Formula & Theory & Remark & Result \\
\hline
V$_{2}$Se$_{9}$(110) (C2/c) grown on Ga$_{2}$O$_{3}$(100) (C2/m) & r2SCAN+rVV10 & - & separation work 0.235 J m-2; smallest cross-interface atomic separation 2.05 Å; interfacial dipole energy 0.218 eV \\
AlTi$_{4}$N$_{3}$(0001) (P6$_{3}$/mmc) grown on MgAu(110) (Pm-3m), lattice match 3 & r2SCAN+rVV10 & - & separation work 3.45 J m-2; smallest cross-interface atomic separation 2.69 Å; CPD 0.707 eV \\
Au(100) (Fm-3m) grown on CsHgF$_{3}$(100) (Pm-3m) & r2SCAN+rVV10 & this method failed a lab check: work of separation & separation work 0.943 J m-2 \\
BeO(10-10) (P6$_{3}$mc) grown on BAsO$_{4}$(100) (I-4) & r2SCAN+rVV10 & - & separation work 0.354 J m-2; smallest cross-interface atomic separation 1.90 Å; interfacial dipole energy 1.09 eV \\
YPt$_{3}$(111) (Pm-3m) grown on Bi(0001) (R-3m) & r2SCAN+rVV10 & - & separation work 1.82 J m-2; smallest cross-interface atomic separation 2.66 Å; CPD 0.230 eV \\
Cu(110) (Fm-3m) grown on SrF$_{2}$(111) (Fm-3m) & r2SCAN+rVV10 & this method failed a lab check: work of separation & separation work 0.661 J m-2 \\
NiGe(101) (Pnma) grown on InSe(0001) (P6$_{3}$/mmc) & r2SCAN+rVV10 & this method failed a lab check: work of separation & separation work 0.672 J m-2 \\
TaSi$_{2}$(10-11) (P6$_{4}$22) grown on GaN(110) (F-43m) & r2SCAN+rVV10 & this method failed a lab check: work of separation & separation work 2.54 J m-2 \\
PrMg(100) (Pm-3m) grown on TiSi$_{2}$(010) (Cmcm) & r2SCAN+rVV10 & - & separation work 2.75 J m-2; smallest cross-interface atomic separation 2.76 Å; CPD -2.72 eV \\
NiSi$_{2}$(110) (Fm-3m) grown on V$_{2}$Se$_{9}$(110) (C2/c) & r2SCAN+rVV10 & this method failed a lab check: work of separation & separation work 1.14 J m-2 \\
Pnma Ir2Si(001) on Fm-3m Ir(110) & r2SCAN+rVV10 & - & separation work 5.55 J m-2; smallest cross-interface atomic separation 2.46 Å; CPD -0.0893 eV \\
HfTe$_{3}$(001) (P2$_{1}$/m) grown on AcOCl(001) (P4/nmm) & r2SCAN+rVV10 & this method failed a lab check: work of separation & separation work 0.228 J m-2 \\
ScB$_{2}$(10-11) (P6/mmm) grown on Au(100) (Fm-3m), lattice match 2 & r2SCAN+rVV10 & - & separation work 2.96 J m-2; smallest cross-interface atomic separation 2.18 Å; CPD -1.41 eV \\
IrGe(001) (Pnma) grown on HfSiO$_{4}$(100) (I4$_{1}$/amd) & r2SCAN+rVV10 & this method failed a lab check: work of separation & separation work 0.955 J m-2 \\
Pt(100) (Fm-3m) grown on GaN(100) (F-43m), lattice match 2 & r2SCAN+rVV10 & this method failed a lab check: work of separation & separation work 4.47 J m-2 \\
Ba$_{3}$MgNb$_{2}$O$_{9}$(0001) (P-3m1) grown on MoSe$_{2}$(0001) (P6$_{3}$/mmc) & r2SCAN+rVV10 & - & separation work 0.465 J m-2; smallest cross-interface atomic separation 3.01 Å; interfacial dipole energy -0.381 eV \\
P42/nmc ZrO2(001) on P4/nmm BiOF(001) & r2SCAN+rVV10 & - & separation work 1.21 J m-2; smallest cross-interface atomic separation 2.28 Å; interfacial dipole energy 0.931 eV \\
SrCl$_{2}$(111) (Fm-3m) grown on ZnTe(110) (F-43m) & r2SCAN+rVV10 & - & separation work 0.273 J m-2; smallest cross-interface atomic separation 2.47 Å; interfacial dipole energy -0.198 eV \\
TiSi$_{2}$(001) (Fddd) grown on La$_{2}$O$_{2}$Se(0001) (P-3m1) & r2SCAN+rVV10 & this method failed a lab check: work of separation & separation work 1.55 J m-2 \\
P63mc ZnS(10-10) [4H polytype] on Pmn21 Ag3PS4(010) & r2SCAN+rVV10 & - & separation work 0.499 J m-2; smallest cross-interface atomic separation 2.43 Å; interfacial dipole energy 0.192 eV \\
ZnCl$_{2}$(100) (Pna2$_{1}$) grown on BiVO$_{4}$(110) (C2/c) & r2SCAN+rVV10 & - & separation work 0.619 J m-2; smallest cross-interface atomic separation 1.92 Å; interfacial dipole energy 1.42 eV \\
BaNbO$_{3}$(100) (Pm-3m) grown on NbIr$_{3}$(100) (Pm-3m) & r2SCAN+rVV10 & - & separation work 4.50 J m-2; smallest cross-interface atomic separation 2.39 Å; CPD -2.78 eV \\
ScVO$_{4}$(100) (I4$_{1}$/amd) grown on InSiTe$_{3}$(0001) (P-31m) & r2SCAN+rVV10 & - & separation work 0.262 J m-2; smallest cross-interface atomic separation 3.26 Å; interfacial dipole energy -0.0300 eV \\
Mg$_{4}$Ta$_{2}$O$_{9}$(0001) (P-3c1) grown on Sb$_{2}$Te$_{3}$(0001) (R-3m) & r2SCAN+rVV10 & - & separation work 0.397 J m-2; smallest cross-interface atomic separation 3.05 Å; interfacial dipole energy -0.0585 eV \\
ZrO$_{2}$(210) (Pca2$_{1}$) grown on HfZrO$_{4}$(102) (P2$_{1}$) [ferroelectric hafnia (210)], lattice match 3 & r2SCAN+rVV10 & - & separation work 3.53 J m-2; smallest cross-interface atomic separation 2.11 Å; interfacial dipole energy -0.0575 eV \\
Pnma Co2Si(001) on R-3 CaPtF6(11-20) & r2SCAN+rVV10 & this method failed a lab check: work of separation & separation work 1.86 J m-2 \\
I41/amd Sn(101) on P-1 HfZrO4(110) [baddeleyite (110)] & r2SCAN+rVV10 & this method failed a lab check: work of separation & separation work 0.786 J m-2 \\
CaTiO$_{3}$(010) (Pnma) grown on K$_{2}$HgO$_{2}$(001) (I4/mmm) & r2SCAN+rVV10 & - & separation work 1.60 J m-2; smallest cross-interface atomic separation 2.17 Å; interfacial dipole energy 4.29 eV \\
CaNb$_{2}$O$_{4}$(100) (Pbcm) grown on InP(100) (F-43m) & r2SCAN+rVV10 & - & separation work 1.26 J m-2; smallest cross-interface atomic separation 2.51 Å; interfacial dipole energy -0.224 eV \\
Cmcm ZrSi2(001) on R-3 ZnPtF6(01-12) & r2SCAN+rVV10 & this method failed a lab check: work of separation & separation work 2.34 J m-2 \\
CaTiO$_{3}$(001) (Pnma) grown on CuInS$_{2}$(110) (I-42d) & r2SCAN+rVV10 & - & separation work 1.10 J m-2; smallest cross-interface atomic separation 2.19 Å; interfacial dipole energy -1.09 eV \\
Hf$_{2}$Si(101) (I4/mcm) grown on Cu(110) (Fm-3m), lattice match 4 & r2SCAN+rVV10 & - & separation work 3.73 J m-2; smallest cross-interface atomic separation 2.25 Å; CPD -0.985 eV \\